DFT results

We ran transition-state theory on RPBE//r2SCAN+rVV10 on the reaction O-Hf(C5H5)(NMe2)2* + H2O → O-Hf(C5H5)(NMe2)(OH)* + HNMe2 (co-reactant's ligand exchange; following O-H* + HfCp(NMe2)3 → O-Hf(C5H5)(NMe2)2* + HNMe2; the grafted Hf is bonded to two O of the surface) on hydroxylated monoclinic ZrO2(-111) with 4.5 bridging OH/nm² (A = 1.33 nm² per surface cell) (remark: r2SCAN+rVV10 missed its lab check on barriers; a higher saddle may lie on the way; the barrier may be largely the molecule's release from another site) and found that its log10 r (r in s⁻¹ per free site), from the gas phase at 1 Torr and 200 °C is -4.0, its log10 r (r in s⁻¹ per free site), from the gas phase at 1 Torr and 300 °C is -3.1, its log10 r (r in s⁻¹ per free site), from the gas phase at 1 Torr and 400 °C is -2.5, its log10 of the rate constant in s⁻¹ from the adsorbed state at 100 °C is -1.3, its log10 of the rate constant in s⁻¹ from the adsorbed state at 200 °C is 1.7 and its log10 of the rate constant in s⁻¹ from the adsorbed state at 300 °C is 3.6. We ran ωB97M-V//ωB97X-D3(BJ) on the gas-phase dissociation GeCl3(NHtBu) → GeCl2(NHtBu) + Cl (remark: not checked against measurements) and found that its bond dissociation energy D_0 is 3.86 eV.